strained cells' levels (r²SCAN, without spin-orbit coupling) gives tetragonal AlIn$_2$Sb$_3$ (I-4m2, No. 119) a CBM deformation potential E$_{def}$ of 7.5 eV.
strained cells' levels (r²SCAN, without spin-orbit coupling) predicts that rhombohedral Bi$_6$MoO$_{12}$ (R-3, No. 148) has a CBM deformation potential E$_{def}$ of 0.6 eV.
strained cells' levels (r²SCAN, without spin-orbit coupling) gives zinc-blende GaAs (F-43m) a CBM deformation potential E$_{def}$ of 9.2 eV.
strained cells' levels (r²SCAN, without spin-orbit coupling) gives Sn2SeS (Pmc21) (temperature: 600, bands: hse06, carriers: electrons, doping: 19) a CBM deformation potential E$_{def}$ of 2.3 eV.
strained cells' levels (r²SCAN, without spin-orbit coupling) predicts that cubic ordered In$_{0.875}$Ga$_{0.125}$P (F-43m, No. 216) has a CBM deformation potential E$_{def}$ of 5.7 eV.
strained cells' levels (r²SCAN, without spin-orbit coupling) predicts that monoclinic AgGaTe$_3$Zn (Cm, No. 8) has a CBM deformation potential E$_{def}$ of 5.4 eV.
strained cells' levels (r²SCAN, without spin-orbit coupling) gives perovskite BiO$_3$Sr a CBM deformation potential E$_{def}$ of 3.9 eV.
strained cells' levels (r²SCAN, without spin-orbit coupling) gives orthorhombic Ba$_5$In$_4$S$_7$Te$_4$ (Imm2, No. 44) a CBM deformation potential E$_{def}$ of 2.9 eV.
strained cells' levels (r²SCAN, without spin-orbit coupling) gives tetragonal ordered Mg$_{0.2}$Zn$_{0.8}$Te (I-4, No. 82) (temperature: 900, bands: hse06, carriers: electrons, doping: 19) a CBM deformation potential E$_{def}$ of 6.6 eV.
strained cells' levels (r²SCAN, without spin-orbit coupling) predicts that orthorhombic BiIO$_2$Sr (Cmcm, No. 63) has a CBM deformation potential E$_{def}$ of 2.3 eV.
strained cells' levels (r²SCAN, without spin-orbit coupling) predicts that zinc-blende beryllium polonide has a CBM deformation potential E$_{def}$ of 2.2 eV.
strained cells' levels (r²SCAN, without spin-orbit coupling) gives orthorhombic HgMg$_2$S$_3$ (Cmc2$_1$, No. 36) (temperature: 600, bands: hse06, carriers: electrons, doping: 19) a CBM deformation potential E$_{def}$ of 3.0 eV.